Simulation summary

Compound; System; Functional; Remark; Result
hydrolysis of the Ge-Ge bond in Ge(OH)2F-GeH3 (a cluster model of germanium) in aqueous solution; microsolvated by 3 additional waters, in pure water, associative channel; ωB97M-V/C-PCM//B3LYP-D4; this method missed its lab check; "Gibbs energy of the reactant complex relative to the separated reactants (25 °C) 17.2 kJ/mol; Gibbs energy of the first transition state relative to the separated reactants (Ge-O forms and 2 H transfers, 25 °C) 61.7 kJ/mol; Gibbs energy of the first intermediate relative to the separated reactants (adduct, 25 °C) 52.4 kJ/mol; Gibbs energy of the second transition state relative to the separated reactants (Ge-Ge breaks, 25 °C) 164.0 kJ/mol; Gibbs energy of the second intermediate relative to the separated reactants (with the bond broken and a new group on the center, 25 °C) 161.2 kJ/mol"
the reaction Ti(N(CH3)2)4* → Ti(CH3NCH2)(N(CH3)2)3* + H* on Si-terminated C54-TiSi2(111) precovered with 8.8 Si per nm²; 1.82 nm² cell; harmonic transition-state theory on RPBE//rev-vdW-DF2; "the search may have missed a lower arrangement of the layer; may be too fast, as any rise to the separated fragments isn't counted; the reactant is unbound in this method, so this means little"; "log10 of the forward rate constant in s⁻¹ (200 °C) 1.0; log10 of the forward rate constant in s⁻¹ (300 °C) 3.1; log10 of the forward rate constant in s⁻¹ (400 °C) 4.6"